Calculated properties

An In atom (bonded to 7 O; to 6 O without the defect; 3.60 Å from the defect) at interstitial H (charge -1; as a hydroxyl; nearest metals In at 2.4 Å, Ga at 2.6 Å, In at 2.8 Å, Ga at 3.1 Å and Ga at 3.3 Å) in amorphous In-Ga-O with In:Ga = 1:1 was studied in r2SCAN (remark: not checked against measurements; a learned potential made the glass; metals trap two of the electrons, and in HSE06 such forms are almost never as stable as charge +1; without the cell's charged background, about 0.2 eV higher per unit of positive charge; with the core hole its sign may differ), where its initial-state In 1s binding-energy shift (relative to its element's mean in the defect-free film) equals -0.05 eV and its initial-state In 1s binding-energy shift (relative to the same atom without the defect) equals 0.03 eV. the reaction Rh(acac)(cod)* + O* → Rh(cyclo[CH2CH2CHCHCH2CHCHCH])(acac)* + OH* on Rh(100) (acac: acetylacetonate, cod: 1,5-cyclooctadiene) was studied in harmonic transition-state theory on RPBE//rev-vdW-DF2, where its log10 of the forward rate constant in s⁻¹ (200 °C, per site at unit coverages) equals 0.6, its log10 of the forward rate constant in s⁻¹ (300 °C, per site at unit coverages) equals 2.7, its log10 of the forward rate constant in s⁻¹ (400 °C, per site at unit coverages) equals 4.1 and its log10 of the backward rate constant in s⁻¹ (300 °C, per site at unit coverages) equals 2.5. One impact of a neutral 50 eV Xe atom on clean Si(100) surface with the p(2×2) buckled-dimer reconstruction (projectile launched perpendicular to the surface, aimed to miss top-layer silicon by 1.79 Å and silicon 1.4 Å deep by 0.84 Å, 0 K substrate, depths taken from the highest host atom, negative above it) was studied in r2SCAN molecular dynamics (remark: one trajectory, not a mean), where its gain in potential energy (at 1.3 fs) equals -0.01 eV, its gain in potential energy (at 8.9 fs) equals 0.07 eV, its gain in potential energy (at 16.5 fs) equals 0.45 eV, its gain in potential energy (at 24.1 fs) equals 1.58 eV, its gain in potential energy (at 31.9 fs) equals 3.94 eV and its gain in potential energy (at 40.1 fs) equals 7.51 eV. Within r2SCAN ΔSCF on r2SCAN+rVV10 geometries, an O atom (in O2Ru; bonded to Ru, and to 3 W of the surface) of reacted RuO4 (split into O2Ru (on W) and 2 × O (on W)) on W(110)-(2×1) with 0.5 ML of O in threefold hollow sites (adsorbate coverage of 0.88 per nm²) (remark: its lab check passed, but had no case like this; other products may be lower) is found to have a core-level O 1s binding energy (from the Fermi level, calibrated to one measured line) of 530.60 eV. The Ti_Hf–N_O center in ordered Hf0.5Zr0.5O2 in #7 (polar orthorhombic phase, alternating Hf/Zr (001) layers, charge state -1, O site coordinated by 2 Hf (2.12–2.24 Å) and 2 Zr (2.15–2.26 Å)) was studied in r2SCAN (remark: such values missed their lab check), where its initial-state O 1s binding-energy shift from the perfect crystal (one atom 3.3 Å from the defect's centre, the lower in value of 2 sorts there) equals -0.19 eV, its initial-state O 1s binding-energy shift from the perfect crystal (one atom 3.3 Å from the defect's centre, the higher in value of 2 sorts there) equals -0.10 eV, its initial-state O 1s binding-energy shift from the perfect crystal (one atom 3.4 Å from the defect's centre) equals -0.16 eV, its initial-state O 1s binding-energy shift from the perfect crystal (one atom 3.5 Å from the defect's centre) equals -0.16 eV and its initial-state O 1s binding-energy shift from the perfect crystal (one atom 4.9 Å from the defect's centre) equals -0.21 eV. Within r2SCAN+rVV10, the band of the Si-O stretch of O bonded to Ga and Si (one mode per cell) at the reacting site before the step O-SiH2(NEt2)* + H2O → O-SiH2(OH)* + HNEt2 (earlier: SiH2(NEt2)2 binds at O-H and loses NEt2 as HNEt2) on amorphous InGaZnO4 with 6.9 OH/nm² (1.2 nm² supercell) (remark: such values missed their lab check in r2SCAN+rVV10; one small patch, and a learned potential made the glass) is found to have a harmonic wavenumber of 977 cm-1 and a harmonic wavenumber with D in place of H of 961 cm-1. Within LAK with a full core hole on r2SCAN geometries, an O atom (neighbours Ga at 1.81 Å (which has 4 O), Zn at 1.92 Å (4 O), Ga at 1.95 Å (5 O)) in amorphous Ga-Zn-O with Ga:Zn = 1:1 (melt-quench model no. 4, without defects, 1 eV smearing, energy calibration from the experimental ZnO peak position) (remark: such values missed their lab check; a learned potential made the glass) is found to have an onset of the O K-edge absorption (where the cross-section reaches 0.25 Mb) of 532.54 eV, a centroid of the O K-edge absorption (over 528 to 548 eV) of 539.02 eV, a peak energy of the O K-edge absorption (1st of 5 peaks) of 535.1 eV, a peak energy of the O K-edge absorption (2nd of 5 peaks) of 536.7 eV, a peak energy of the O K-edge absorption (3rd of 5 peaks) of 539.2 eV and a peak energy of the O K-edge absorption (4th of 5 peaks) of 544.8 eV. Within HSE06, the Hf_Si–C_Si center in α-quartz silica in #154 (charge +1, spin 1/2, about C1 symmetry, nucleus: O with 2 Si at 1.60 to 1.62 Å, 2.52 Å from the atom with the most spin) is found to have an isotropic ¹⁷O hyperfine coupling a of -2.45 MHz, an axial ¹⁷O hyperfine coupling b (A∥ = a + 2b) of -11.6 MHz, a quadrupole coupling eQVzz/h of ¹⁷O of -4.93 MHz, a field-gradient asymmetry η of 0.53, a net spin on the atom (in its Voronoi cell) of 0.060 electrons and a net s spin on the atom (in its PAW sphere) of 0.001 electrons. The etch step (*Ge)GeF3 + HCl(g) → *GeH + GeClF3(g) (HCl breaking the last Ge-Ge back bond; once the site has reacted with 2 F2) on mono-F-terminated Ge(111), one F per top-layer Ge (surface unit cell of 1.25 nm²) was studied in r2SCAN+rVV10 (remark: an adsorbed atom starts beneath the surface), where its zero-point correction to the adsorption energy before reaction equals 0.06 eV. Within r2SCAN on HSE06 geometries, the Sn_Ga–Li_Ga center in β-gallium oxide in #12 (charge +1, spin 1, on the Ga site with 4 O at a mean 1.84 Å and the Ga site with 6 O at a mean 2.00 Å, about Cs symmetry, nucleus: Ga with 4 O at 1.81 to 1.89 Å, 1.89 Å from the atom with the most spin, mean of 2 alike) (remark: the isotropic part lacks core polarization; in a test radical the isotropic part was over 25% off the all-electron value) is found to have an isotropic ⁶⁹Ga hyperfine coupling a of -41.1 MHz and an axial ⁶⁹Ga hyperfine coupling b (A∥ = a + 2b) of 0.68 MHz. Within r2SCAN, diffusion of W along the (10-12)[1-210] symmetric tilt GB in hcp Ru (remark: this method missed its lab check) is found to have an energy of the substitutional W above the most stable state of W there of 0.00 eV and an energy of the pair of substitutional W and a vacancy on Ru sites above the most stable state of W there of 1.59 eV. Hf(NEtMe)4 adsorbed on bare GaAs(110) (coverage 0.55 per nm², intact) was studied in rev-vdW-DF2//r2SCAN+rVV10 (remark: the same calculation in r2SCAN+rVV10 missed its lab check), where its adsorption energy (negative if bound) equals -1.35 eV.